Cs2K2TiO4 (I-42m, No. 121) by r2SCAN+rVV10 shifted to the HSE06 gap → n(0) 1.65, high-frequency relative permittivity 2.71, n(589 nm) 1.67, Δn(λ → ∞) 0.038, birefringence Δn at 589 nm 0.042, Abbe no. 34
Y3TaO7 (P1, No. 1) by r2SCAN shifted to the HSE06 gap → n(0) 1.98, high-frequency relative permittivity 3.92, n(589 nm) 2.01, Δn(λ → ∞) 0.067, birefringence Δn at 589 nm 0.070, Abbe no. 40
Ba2TiSe4 (Pnma, No. 62) by r2SCAN+rVV10 shifted to the HSE06 gap → n(0) 2.51, high-frequency relative permittivity 6.32, n(589 nm) 2.81, Δn(λ → ∞) 0.072, birefringence Δn at 589 nm 0.131, lowest photon energy with direct absorption coefficient α_dir ≥ 1 μm⁻¹ 2.59 eV
Ra3Ir2H12 (P-3m1, No. 164) by r2SCAN shifted to the HSE06 gap + spin-orbit coupling → n(0) 1.98, high-frequency relative permittivity 3.92, n(589 nm) 2.03, Δn(λ → ∞) 0.014, birefringence Δn at 589 nm 0.014, Abbe no. 27
Sr2Ca(PO4)2 (R-3m, No. 166) by r2SCAN shifted to the HSE06 gap → n(0) 1.71, high-frequency relative permittivity 2.92, n(589 nm) 1.72, Δn(λ → ∞) 0.010, birefringence Δn at 589 nm 0.010, Abbe no. 72
PdGeF6 (R-3, No. 148) by r2SCAN shifted to the HSE06 gap → n(0) 1.56, high-frequency relative permittivity 2.43, n(589 nm) 1.57, Δn(λ → ∞) 0.012, birefringence Δn at 589 nm 0.016, Abbe no. 47
C14H15Br2NO (P-1, No. 2) by r2SCAN+rVV10 shifted to the HSE06 gap → n(0) 1.76, high-frequency relative permittivity 3.10, n(589 nm) 1.80, Δn(λ → ∞) 0.233, birefringence Δn at 589 nm 0.261, Abbe no. 31
CrVO3 (R-3, No. 148) by r2SCAN+U shifted to the HSE06 gap → n(0) 2.34, high-frequency relative permittivity 5.47, n(589 nm) 2.48, Δn(λ → ∞) 0.061, birefringence Δn at 589 nm 0.126, Abbe no. 8.0
SrMoON2 (P21/c, No. 14) by r2SCAN shifted to the HSE06 gap → n(0) 2.81, high-frequency relative permittivity 7.89, n(589 nm) 3.14, Δn(λ → ∞) 0.123, birefringence Δn at 589 nm 0.125, lowest photon energy with direct absorption coefficient α_dir ≥ 1 μm⁻¹ 1.77 eV
C8H20F4O4Te (P21, No. 4) by r2SCAN+rVV10 shifted to the HSE06 gap → n(0) 1.55, high-frequency relative permittivity 2.40, n(589 nm) 1.56, Δn(λ → ∞) 0.023, birefringence Δn at 589 nm 0.023, Abbe no. 55
AgHfVO5 (C2/c, No. 15) by r2SCAN shifted to the HSE06 gap → n(0) 2.08, high-frequency relative permittivity 4.33, n(589 nm) 2.15, Δn(λ → ∞) 0.077, birefringence Δn at 589 nm 0.094, Abbe no. 19
zinc(II) oxide by r2SCAN shifted to the HSE06 gap → n(0) 1.94, high-frequency relative permittivity 3.77, n(589 nm) 2.05, Δn(λ → ∞) 0.010, birefringence Δn at 589 nm 0.004, lowest photon energy with direct absorption coefficient α_dir ≥ 1 μm⁻¹ 2.55 eV; vs experimental value: refractive index 2.029 (wurtzite, 300 K, one of two principal indices), electronic permittivity 3.75 (wurtzite), size of the birefringence 0.016 (hexagonal, at 589 nm)